Relaxed structures from a DFT study of these cases:
- B on Si's site with added H near the interface of Si4O5N2 on Si(001)
- B on Si's site near the interface of Si4O5N2 on Si(001)

They can include metastable forms and reference structures, such as a clean host or a free molecule. Learned potentials proposed many of the starting structures, and made any amorphous part.

A periodic cell (BH7N22O54Si153, charge -2), relaxed in HSE06:
237
Lattice="11.5491 0 0 0 11.5491 0 -0.5436 -0.5228 28.8671" pbc="T T T"
O 10.91 7.282 0.148
O 3.299 11.322 0.345
O 0.392 11.355 0.326
Si 10.299 11.419 0.525
Si 9.301 3.832 0.569
O 5.15 6.035 0.616
Si 4.942 11.254 0.634
Si 2.193 3.568 0.657
Si 4.575 7.545 0.678
Si 5.175 3.295 0.827
Si 9.474 7.448 0.995
Si 2.277 7.585 1.05
Si 1.844 11.355 1.142
Si 9.569 1.791 1.835
O 5.566 8.084 1.849
Si 9.562 9.574 1.978
Si 5.483 1.468 2.138
Si 5.466 5.239 2.055
Si 1.802 5.521 2.051
Si 1.844 1.836 2.244
Si 9.385 5.515 2.225
Si 5.539 9.671 2.304
Si 1.82 9.428 2.402
Si 7.586 1.724 3.28
Si 11.361 1.864 3.433
Si 7.4 5.598 3.431
Si 11.403 5.556 3.446
Si 7.624 9.652 3.407
Si 3.655 5.562 3.532
Si 11.342 9.455 3.537
Si 3.703 1.728 3.645
Si 3.695 9.57 3.757
Si 7.508 7.606 4.722
Si 7.592 -0.064 4.836
Si 7.509 3.649 4.762
Si 11.362 7.497 4.833
Si 11.37 11.451 4.803
Si 3.709 3.686 4.939
Si 11.381 3.704 4.886
Si 3.706 7.518 4.896
Si 3.65 11.453 5.069
Si 9.487 -0.103 6.216
Si 5.655 3.673 6.241
Si 9.425 3.699 6.206
Si 1.743 7.537 6.208
Si 9.417 7.533 6.16
Si 5.651 7.559 6.204
Si 5.667 11.429 6.24
Si 1.676 -0.112 6.272
Si 1.753 3.685 6.26
Si 9.458 9.481 7.536
Si 1.735 1.781 7.635
Si 5.638 1.766 7.618
Si 9.468 1.782 7.614
Si 1.757 5.633 7.601
Si 5.66 5.631 7.574
Si 9.435 5.64 7.578
Si 1.722 9.479 7.557
Si 5.627 9.486 7.573
Si 3.69 1.75 8.944
Si 3.709 5.643 8.937
Si 3.66 9.502 8.896
Si 7.549 9.495 8.932
Si 11.375 9.491 8.932
Si 7.541 1.747 8.98
Si -0.161 1.768 9
Si 7.541 5.645 8.977
Si 11.377 5.65 8.965
Si 3.674 -0.165 10.318
Si -0.152 3.7 10.316
Si 3.698 3.683 10.273
Si 7.538 3.687 10.289
Si -0.13 7.61 10.322
Si 3.673 7.602 10.281
Si 7.527 7.599 10.314
Si -0.133 -0.174 10.367
Si 7.52 -0.173 10.366
Si 5.616 3.686 11.635
Si 9.455 3.65 11.632
Si 9.477 7.628 11.634
Si 5.56 -0.206 11.724
Si 9.472 -0.153 11.701
Si 1.791 3.665 11.659
Si 1.793 7.62 11.727
Si 5.578 7.709 11.656
Si 1.809 11.333 11.764
Si 9.504 5.632 12.839
Si 5.534 5.707 12.831
Si 5.566 1.757 13.014
Si 1.788 5.606 12.971
Si 1.781 1.756 13.071
Si 9.467 1.769 13.075
Si 9.472 9.5 13.092
Si 2.032 9.467 13.26
Si 5.436 9.514 13.257
Si 7.523 5.796 14.012
Si -0.192 5.473 14.252
Si 3.72 5.715 14.327
Si 7.486 1.73 14.379
Si -0.091 9.444 14.389
Si -0.15 1.722 14.452
Si 3.703 1.751 14.451
B 3.768 9.455 14.49
Si 7.525 9.636 14.495
Si 7.329 3.886 15.258
Si -0.095 7.4 15.533
Si 7.538 7.557 15.57
Si 3.767 11.231 15.611
Si 3.626 3.784 15.705
Si 3.742 7.696 15.706
Si -0.15 -0.222 15.795
Si -0.24 3.635 15.816
Si 7.624 -0.016 16.054
Si 9.072 3.872 16.716
Si 9.5 7.086 16.746
Si 5.604 4.487 16.756
Si 1.846 -0.146 16.947
H 1.903 1.482 16.879
Si 1.774 6.904 16.859
Si 5.727 6.856 16.881
Si 1.747 4.382 17.011
H 1.913 9.801 17.069
Si 5.527 -0.067 17.223
Si 9.699 -0.03 17.438
N 9.297 5.434 17.4
O 8.275 2.765 17.721
O 5.339 10.121 18.193
O 6.025 3.96 18.295
O 1.429 7.625 18.297
N 5.603 1.343 18.357
N 9.76 7.643 18.393
O 9.484 10.244 18.432
O 10.208 1.129 18.523
Si 6.864 2.59 18.531
O 1.984 3.787 18.536
O 6.274 6.997 18.451
Si 9.694 6.023 18.928
Si 1.815 -0.053 19.263
Si 9.384 8.953 19.388
O 11.107 5.458 19.475
Si 4.403 9.949 19.526
N 3.534 -0.103 19.608
O 3.424 8.654 19.584
Si 4.511 1.317 19.73
Si 1.819 8.345 19.673
Si 7.123 7.085 19.823
N 1.038 1.522 19.9
Si 10.876 1.328 19.998
O 7.377 2.3 20.036
Si 1.91 3.06 19.982
N 7.793 8.681 19.981
N 1.188 9.958 20.023
N 8.47 5.949 20.105
N 3.471 2.533 20.533
O 1.342 7.118 20.739
O 10.349 9.043 20.744
O 7.554 -0.301 20.811
Si 0.443 5.718 20.809
O 5.401 9.719 20.788
O 10.646 0 20.886
O 10.138 2.482 20.89
H 6.138 6.861 20.888
O 1.316 4.308 20.963
Si 6.999 9.747 21.035
Si -0.087 10.184 21.134
Si 7.023 1.192 21.177
N 5.348 1.162 21.291
Si 8.999 5.655 21.7
Si 3.863 1.611 22.015
N 10.73 5.883 22.025
H 2.875 0.531 22.064
Si 9.231 2.668 22.233
O 8.629 4.162 22.199
O 7.953 1.68 22.41
O 8.074 6.671 22.57
O 7.293 9.257 22.574
O 0.535 10.356 22.65
Si 7.208 7.814 23.293
O 5.62 7.428 23.37
O 3.955 2.033 23.604
O 10.117 2.431 23.564
H 1.315 4.836 23.677
Si 10.937 6.17 23.703
O 10.774 7.751 24.081
Si 0.997 10.887 24.125
H 7.062 4.398 24.334
N 0.835 5.466 24.303
O 3.219 8.087 24.346
O 2.496 -0.052 24.356
O 9.637 5.544 24.465
O 0.031 0.542 24.6
Si 4.7 7.517 24.692
Si 3.58 1.049 24.875
Si 10.471 1.658 24.926
N 7.806 7.76 24.907
N 0.873 9.487 25.115
N 7.104 4.962 25.17
Si 8.371 6.106 25.301
Si 10.902 8.757 25.345
O 4.896 0.265 25.413
O 4.603 6.036 25.384
Si 2.183 8.498 25.543
O 9.776 9.905 25.471
O 9.21 0.913 25.624
N 5.361 8.627 25.83
Si 1.332 5.546 25.949
O 11.005 2.762 25.973
Si 7.043 8.839 26.029
N 7.26 10.561 26.038
O 3.047 1.972 26.099
Si 5.735 5.154 26.172
O 1.801 7.071 26.214
Si 8.891 11.014 26.268
O 2.465 4.473 26.383
Si 5.906 -0.079 26.65
O 10.896 7.912 26.72
O 2.942 9.365 26.663
N 5.094 3.687 26.8
N 8.863 6.179 26.927
Si 3.399 3.295 26.999
N -0.013 5.247 26.99
Si 4.437 9.102 27.183
O 6.45 1.303 27.3
Si -0.41 3.607 27.335
O 6.298 6.034 27.427
Si 10.454 6.511 27.411
O 7.441 8.387 27.544
Si 6.06 2.756 27.935
Si 7.629 6.807 27.94
N 5.079 10.543 27.884
O 9.213 11.013 27.862
O 0.701 2.85 28.218
O 4.363 7.899 28.242
O 9.862 3.581 28.292
O 7.417 3.42 28.504
H 1.218 7.284 28.556
N 3.178 2.995 28.716
